Simulation summary

transition-state theory on ωB97M-V//r2SCAN+rVV10 gives the reaction N-H* + Ru(EtCp)(NC4H4) → N-Ru(EtCp)* + pyrrole (Ru(EtCp)(NC4H4) = (ethylcyclopentadienyl)(pyrrolyl)ruthenium) on OH/NH-covered β-Si3N4(0001), with 6.0 OH nm⁻² and 6.0 NH nm⁻² (A = 1.50 nm², P = 10 Pa) (remark: r2SCAN+rVV10 missed its lab check on sticking probabilities; a higher saddle may lie on the way; other bonds change too; the saddle may be that of another motion; the slab has a lower form; with estimated vibrations) a log10 of the rate constant of the reaction from the adsorbed state in s⁻¹ (250 °C) of -1.2.

transition-state theory on HSE06-D3(BJ)//r2SCAN+rVV10 predicts that the reaction HfCl4 → HfCl3* + Cl* at a full inhibitor layer of iodoethane (bound by EtI → C2H5* + I*; 1.7 per nm²) on amorphous HfO2 film surface with an areal OH density of 6.7/nm² (A = 1.19 nm², P = 10 Pa) (remark: not checked against measurements; one patch of a glass that a learned potential made; with estimated vibrations) has a log10 of the rate constant of the reaction from the adsorbed state in s⁻¹ (250 °C) of 2.0.

transition-state theory on optB88-vdW//r2SCAN+rVV10 gives the reaction O-H* + MoF6 → O-MoF5* + HF at a full inhibitor layer of acetic acid (bound by AcOH + OH* → C2H3O2* + H2O; 3.4 per nm²), less one molecule per cell, on amorphous SiO2 film surface with an areal OH density of 4.1/nm² (A = 1.45 nm², P = 10 Pa) (remark: not checked against measurements; one patch of a glass that a learned potential made; the slab has a lower form; with estimated vibrations) a log10 of the rate constant of the reaction from the adsorbed state in s⁻¹ (400 °C) of 7.6.

transition-state theory on optB88-vdW//r2SCAN+rVV10 predicts that the reaction O-H* + MoO2Cl2 → O-MoO2Cl* + HCl at a full inhibitor layer of hexanethiol (bound by HexSH + OH* → C6H13S* + H2O; 4.5 per nm²) on amorphous Al2O3 film surface with an areal OH density of 7.2/nm² (A = 1.11 nm², P = 10 Pa) (remark: not checked against measurements; one patch of a glass that a learned potential made; the slab has a lower form; with estimated vibrations) has a log10 of the rate constant of the reaction from the adsorbed state in s⁻¹ (400 °C) of 2.4.

transition-state theory on optB88-vdW//r2SCAN+rVV10 gives the reaction [C2H6N]* + Hf(OtBu)4 → OtBu* + [C2H6N]Hf(OtBu)3 (Hf(OtBu)4 = tetrakis(tert-butoxo)hafnium) at a full inhibitor layer of bis(dimethylamino)dimethylsilane (bound by SiMe2(NMe2)2 → SiC4H12N* + C2H6N*; 1.3 per nm²) on clean W(110) surface (A = 1.48 nm², P = 10 Pa) (remark: not checked against measurements; from a constrained structure, not a true saddle; with estimated vibrations) a log10 of the rate constant of the reaction from the adsorbed state in s⁻¹ (250 °C) of -29.9.

transition-state theory on rev-vdW-DF2//r2SCAN+rVV10 gives the reaction Mo(NtBu)2(NMe2)2 → Mo(NtBu)(NMe2)2* + NtBu* (Mo(NtBu)2(NMe2)2 = bis(tert-butylimido)bis(dimethylamido)molybdenum) at a full inhibitor layer of butanethiol (bound by BuSH → C4H9S* + ½ H2; 5.9 per nm²) on clean Mo(110) surface (A = 1.54 nm², P = 10 Pa) (remark: not checked against measurements; a surface atom is drawn up, over an unknown barrier; from a constrained structure, not a true saddle; the top may be a constrained point on the way into the layer; with estimated vibrations) a log10 of the rate constant of the reaction from the adsorbed state in s⁻¹ (250 °C) of -74.4.

transition-state theory on rev-vdW-DF2//r2SCAN+rVV10 gives the reaction Ru(dmbd)(CO)3 → Ru(dmbd)(CO)3* (between the inhibitors; Ru(dmbd)(CO)3 = tricarbonyl(2,3-dimethylbutadiene)ruthenium) at a full inhibitor layer of acetylacetone (enol) (bound by Hacac → C5H7O2* + ½ H2; 2.5 per nm²), less one molecule per cell, on clean Ru(0001) surface (A = 1.57 nm², P = 10 Pa) (remark: not checked against measurements; from a constrained structure, not a true saddle; the top may be a constrained point on the way into the layer; with estimated vibrations) a log10 of the rate constant of the reaction from the adsorbed state in s⁻¹ (250 °C) of 8.3.

transition-state theory on optB88-vdW//r2SCAN+rVV10 predicts that the reaction [C5H4N]* + Ru(tmm)(CO)3 → [C5H4N]Ru(tmm)(CO)2* + CO (Ru(tmm)(CO)3 = tricarbonyl(trimethylenemethane)ruthenium) at a full inhibitor layer of pyridine (bound by pyridine → C5H4N* + ½ H2; 4.5 per nm²) on pristine (100) surface of TiN (A = 1.78 nm², P = 10 Pa) (remark: not checked against measurements; from a constrained structure, not a true saddle; its electronic state is in doubt; with estimated vibrations) has a log10 of the rate constant of the reaction from the adsorbed state in s⁻¹ (250 °C) of -53.8.

transition-state theory on optB88-vdW//r2SCAN+rVV10 gives the reaction Ru(dmbd)(CO)2* + H2 → Ru(dmbd)(CO)(H2)* + CO on OH-terminated amorphous TiO2 (4.1 groups/nm²) bearing Ru(dmbd)(CO)2* formed from Ru(dmbd)(CO)3 by CO elimination (A = 1.46 nm², P = 10 Pa) (remark: not checked against measurements; one patch of a glass that a learned potential made; the ligand could probably leave far faster unaided; with estimated vibrations) a log10 of the rate constant of the reaction from the adsorbed state in s⁻¹ (250 °C) of -2.4.

transition-state theory on rev-vdW-DF2//r2SCAN+rVV10 gives the reaction [C6H5N]H* + HfCl4 → [C6H5N]HfCl3* + HCl at a full inhibitor layer of aniline (bound by aniline + OH* → C6H6N* + H2O; 2.3 per nm²) on hydroxylated monoclinic ZrO2(-111) with 4.5 bridging OH nm⁻² (A = 1.33 nm², P = 10 Pa) (remark: not checked against measurements; a higher saddle may lie on the way; from a constrained structure, not a true saddle; the true top may be higher; with estimated vibrations) a log10 of the rate constant of the reaction from the adsorbed state in s⁻¹ (250 °C) of 3.0.

transition-state theory on HSE06-D3(BJ)//r2SCAN+rVV10 gives the reaction Si-H* + MoO2Cl2 → Si-Cl* + MoHO2Cl on 4H-SiC(0001), with one H on each top Si atom (0.98 nm² cell, gas at 10 Pa) (remark: r2SCAN+rVV10 missed its lab check on sticking probabilities; on the hexagonally stacked one of this polytype's two terraces; with estimated vibrations) a log10 of the rate constant of the reaction from the adsorbed state in s⁻¹ (250 °C) of -2.5.

transition-state theory on optB88-vdW//r2SCAN+rVV10 predicts that the reaction O-H* + Ru(chd)(CO)3 → O-Ru(CO)3(chd·H)* (Ru(chd)(CO)3 = tricarbonyl(1,3-cyclohexadiene)ruthenium) on Cu2O(100) with a bridging OH density of 5.6 nm⁻², as a model of the native oxide on Cu (A = 1.43 nm², P = 10 Pa) (remark: r2SCAN+rVV10 missed its lab check on sticking probabilities; a lower path may exist; with estimated vibrations) has a log10 of the rate constant of the reaction from the adsorbed state in s⁻¹ (250 °C) of -1.3.

transition-state theory on optB88-vdW//r2SCAN+rVV10 predicts that the reaction [C4H9S]* + HfCp(NMe2)3 → NMe2* + [C4H9S]Hf(C5H5)(NMe2)2* (HfCp(NMe2)3 = (cyclopentadienyl)tris(dimethylamido)hafnium) at a full inhibitor layer of diethyl sulfide (bound by Et2S → C4H9S* + ½ H2; 2.7 per nm²), less one molecule per cell, on bare Cu(111) (1.48 nm² cell, gas at 10 Pa) (remark: not checked against measurements; an unconfirmed saddle; with estimated vibrations) has a log10 of the rate constant of the reaction from the adsorbed state in s⁻¹ (250 °C) of -7.2.

transition-state theory on optB88-vdW//r2SCAN+rVV10 gives the reaction O-H* + Ru(EtCp)(dmpd) → O-Ru(dmpd)* + EtCpH (Ru(EtCp)(dmpd) = (2,4-dimethylpentadienyl)(ethylcyclopentadienyl)ruthenium) on amorphous Ta2O5 film surface with an areal OH density of 4.7/nm² (A = 1.27 nm², P = 10 Pa) (remark: r2SCAN+rVV10 missed its lab check on sticking probabilities; one patch of a glass that a learned potential made; the saddle may be that of another motion; the slab has a lower form; with estimated vibrations) a log10 of the rate constant of the reaction from the adsorbed state in s⁻¹ (250 °C) of 1.8.